DFT results

| Crystal | System | Method | Remark | Result |
|---|---|---|---|---|
| amorphous HfO2 with 6.7 OH/nm² | reaction Hf(NMe2)4 → HfC8H24N4(H)* (in which the surface's O-H bond parts, with what it took from the surface in brackets; Hf(NMe2)4 = tetrakis(dimethylamido)hafnium) at a full inhibitor layer of methoxytrimethylsilane (bound by SiMe3(OMe) + H* → SiC3H9* + CH4O; 2.5 per nm²), less one molecule per cell,, 1.19 nm² cell | r2SCAN+rVV10 | not checked against measurements; from a constrained structure, not a true saddle; one patch of a glass that a learned potential made | ΔE‡ relative to the separated reactants -0.76 eV; reaction barrier from the adsorbed state 0.25 eV; transition-state destabilization by the inhibitor (positive if raised), inhibited minus uninhibited surface at their respective best sites 1.69 eV |
| amorphous SiO2 with 4.1 OH/nm² | reaction Mo(CO)6 → Mo(CO)5* + CO at a full inhibitor layer of butyltrihydroxysilane (bound by Si(nBu)(OH)3 + H* → SiC4H11O2* + H2O; 2.8 per nm²), less one molecule per cell,, 1.45 nm² cell | rev-vdW-DF2//r2SCAN+rVV10 | not checked against measurements; an unconfirmed saddle; one patch of a glass that a learned potential made; the slab has a lower form | ΔE‡ relative to the separated reactants 0.71 eV; reaction barrier from the adsorbed state 1.37 eV; transition-state destabilization by the inhibitor (positive if raised), inhibited minus uninhibited surface at their respective best sites 0.19 eV |
| amorphous Si3N4 with 4.3 NH2 and 4.3 NH per 100 Å² of surface | reaction N-H* + MoCl5 → N-MoCl4* + HCl at a full inhibitor layer of pinacolborane (bound by HBpin + H* → BC6H12O2* + H2; 1.7 per nm²), less one molecule per cell,, 1.16 nm² cell | optB88-vdW//r2SCAN+rVV10 | not checked against measurements; its edge-sharing tetrahedra may be unusually reactive; one patch of a glass that a learned potential made; the slab has a lower form | ΔE‡ relative to the separated reactants -1.17 eV; reaction barrier from the adsorbed state 0.59 eV; transition-state destabilization by the inhibitor (positive if raised), inhibited minus uninhibited surface at their respective best sites -0.15 eV; ΔE_rxn (separated reactants → adsorbed products) -1.28 eV; energy of the separated products relative to the separated reactants -0.89 eV |
| bare Ru(0001) surface | reaction HfCl4 → HfCl3* + Cl* at a full inhibitor layer of benzaldehyde (bound by benzaldehyde → C7H5O* + ½ H2; 2.5 per nm²), 1.57 nm² cell | rev-vdW-DF2//r2SCAN+rVV10 | not checked against measurements; the inhibitors move aside, over an unknown barrier | ΔE‡ relative to the separated reactants 0.19 eV; reaction barrier from the adsorbed state 1.21 eV; transition-state destabilization by the inhibitor (positive if raised), inhibited minus uninhibited surface at their respective best sites 2.51 eV; ΔE_rxn (separated reactants → adsorbed products) -0.63 eV |
| Si28B24N54C8H10 model of amorphous SiBCN with 8 at.% hydrogen | reaction Si-N + NH3 → Si-NH2 + H-N of one molecule with one Si-N bond, at one 1.67 Å bond picked as typical, with the attacked Si bonded to 3 N and 1 C, and the leaving N to 3 Si at angles of 124° and 140° to the bond | r2SCAN on r2SCAN+rVV10 geometries | barely checked against measurements; the glass is a bond-switching model; other bonds change too; this glass's gap and easiest reactions may be those of defects; probably about 0.2 eV too low, to judge by coupled cluster on molecules; the attacked bond doesn't fully break | reaction barrier measured from the free molecule and the empty glass 4.46 eV; reaction barrier measured from the molecule's most stable state beside the bond 1.46 eV |
| bare Mo(110) surface | reaction [C4H9S]* + MoOCl4 → Cl* + [C4H9S]MoOCl3* at a full inhibitor layer of butanethiol (bound by BuSH → C4H9S* + ½ H2; 5.9 per nm²), 1.54 nm² cell | optB88-vdW//r2SCAN+rVV10 | not checked against measurements; the top may be a constrained point on the way into the layer | ΔE‡ relative to the separated reactants 0.37 eV |
| bare Cu(111) | reaction HfCpCl3 → HfCl3* + C5H5* (HfCpCl3 = trichloro(cyclopentadienyl)hafnium) at a full inhibitor layer of acetylacetone (enol) (bound by Hacac → C5H7O2* + ½ H2; 2.7 per nm²), 1.48 nm² cell | r2SCAN+rVV10 | not checked against measurements; from a constrained structure, not a true saddle; the inhibitors move aside, over an unknown barrier | ΔE‡ relative to the separated reactants -0.08 eV; reaction barrier from the adsorbed state 0.85 eV; transition-state destabilization by the inhibitor (positive if raised), inhibited minus uninhibited surface at their respective best sites 0.07 eV |
| amorphous Al2O3 with 7.2 OH/nm² | reaction O-H* + Ru(tmm)(CO)3 → O-Ru(CO)3(tmm·H)* (Ru(tmm)(CO)3 = tricarbonyl(trimethylenemethane)ruthenium) at a full inhibitor layer of ethanol (bound by EtOH + OH* → C2H5O* + H2O; 5.4 per nm²), 1.11 nm² cell | r2SCAN+rVV10 | not checked against measurements; from a constrained structure, not a true saddle; one patch of a glass that a learned potential made; the slab has a lower form | ΔE‡ relative to the separated reactants 3.97 eV; reaction barrier from the adsorbed state 4.54 eV; transition-state destabilization by the inhibitor (positive if raised), inhibited minus uninhibited surface at their respective best sites 3.50 eV |